Crystal & Symmetry & System & Method & Remark & Result \\
\hline
InK₃Br₄(100) & I4/mmm & 13.1 Å film & HSE03 & - & electron affinity 1.57 eV \\
Cd₆S₅Te & C2 & - & PET-MAD-S 1.6 (machine-learned potential) & - & shear modulus (Hill average) 14.85 GPa; Young's modulus (Hill average) 40.91 GPa; Poisson's ratio (Hill average) 0.377; longitudinal speed of sound in a polycrystal 3.893 km/s; transverse speed of sound in a polycrystal 1.729 km/s; elastic Debye temperature 194.1 K \\
RuAsP & P2/m & Sn substituting for As, 1 in 8 & OFR2 & doubtful: it includes the strain energy of another functional's geometry & substitution energy 1.69 eV \\
AlTa₂ZrC₂ & P6₃/mmc & V_C×, 48-atom cell, from the pure elements & r2SCAN+D3(BJ)-ATM & - & defect formation energy 2.55 eV \\
Bi₃La₇N₂ & I4/mmm & In_Bi (9-fold site), 1 in 6 & r2SCAN meta-GGA & - & density of states within about 0.4 eV of the Fermi level 0.730 states/eV per atom \\
Nb₂Zr₂C₃ & R3m & V_C× (site 3 of 3), 28-atom cell, from the pure elements & vdW-DF3-opt1 & doubtful: it includes the strain energy of another functional's geometry & defect formation energy 1.89 eV \\
CoZrLiGe & F4̄3m & V_Co×, 32-atom cell & r2SCAN meta-GGA & - & mean outward shift of the defect site's first shell of neighbours -0.061 Å; largest shift of a host atom 0.139 Å \\
SnCu₃(100) & I4/mmm & 3.8 Å film & DFT (PBEsol) & - & work function 4.36 eV \\
NbSn4S6Se4 & P3m1 & - & r2SCAN+D3(BJ) & - & density of states within about 0.4 eV of the Fermi level 0.172 states/eV per atom \\
B2 VRu & Pm-3m & Ag substituting for V, 1 in 16 & r2SCAN meta-GGA & - & lattice constant a 2.996 Å; mean distance from the doped site to its 8 nearest neighbours 2.710 Å; change in volume per atom 0.985 % \\
Rb3HCl2 & - & (11-20) film, about 9 Å thick ({110} on the underlying cubic axes), with Tl for the outermost Rb & DFT (PBEsol) & - & electron affinity 1.34 eV \\
Fe2Co2PtNi & P-3m1 & (10-10) surface, 14.0 Å film & DFT (PBEsol) & - & work function 4.51 eV \\
Ta₄Ti₃SiC₄ & P3m1 & Nb_Ta (site 1 of 4), 1 in 16 & r2SCAN meta-GGA & - & density of states within about 0.4 eV of the Fermi level 0.459 states/eV per atom \\
Al₃GaIn₂Sb₆ & Pm & Ge_Sb (site 4 of 6), 1 in 24 & DFT (PBEsol) & doubtful & substitution energy 0.61 eV \\
RhMo₃ & Pm3̄n & - & DFT (PBEsol) & - & volume 14.9 Å³/atom \\
SnTiSe₂Te₂ & P2/m & - & rVV10 & without LO-TO splitting & top optical phonon 242 cm-1 \\